DFT results

r2SCAN+U predicts that O4 Sc1 W1 [Cmmm, #65] has a net magnetization of 0.00 μB per atom. r2SCAN+rVV10 predicts that the (001) face of Ir1 O6 Sr3 [P21/c, #14] has a γ_surf of 1.24 J/m2.